DFT results

Task: estimate the rev-vdW-DF2 result for AlGa2S3 (Cm).
Answer: electron effective mass m* 0.32 m₀